DFT results

CsK3Cl4 (space group R-3m), uniaxially strained by -2.4% along [11-20]
functional: SevenNet-l3i5+D3(BJ) (machine-learned potential)
energy relative to the unstrained cell: 1.036 meV/atom
uniaxial stress, positive in tension: -0.412 GPa

MoGeSi (space group I4mm), uniaxially strained by +3% along [110]
functional: PET-OMAD-S (machine-learned potential)
energy relative to the unstrained cell: 13.30 meV/atom
uniaxial stress, positive in tension: 9.871 GPa

InGa5N6 (space group Cm), +2% biaxial strain in the (001) plane
functional: GFN1-xTB (tight binding)
energy relative to the unstrained cell: 5.307 meV/atom
mean in-plane stress, positive in tension: 3.059 GPa

rhodochrosite (MnCO3) (space group R-3c), +0.5% uniaxial strain along [11-20]
functional: PET-OMat-S (machine-learned potential)
energy relative to the unstrained cell: 0.129 meV/atom
uniaxial stress, positive in tension: 0.784 GPa

In4TeSe2S (space group P3m1), uniaxially strained by -2.4% along [1-100]
functional: SevenNet-l3i5+D3(BJ) (machine-learned potential)
energy relative to the unstrained cell: 2.074 meV/atom
uniaxial stress, positive in tension: -0.889 GPa

VMoN2 (space group P-3m1), under biaxial strain of +1.5% in the (0001) plane
functional: CHGNet 0.3.0 (machine-learned potential)
energy relative to the unstrained cell: 3.199 meV/atom
mean in-plane stress, positive in tension: 3.931 GPa

Ga3V3N8 (space group P-6), +1.6% strain along [11-20], no Poisson relaxation
functional: revPBE
remark: doubtful: it includes the strain energy of another functional's geometry
energy relative to the unstrained cell: -8.888 meV/atom

cubic SrSnO3 (space group Pm-3m), -1% uniaxial strain along [001]
functional: PBE
energy relative to the unstrained cell: 1.175 meV/atom
uniaxial stress, positive in tension: -2.557 GPa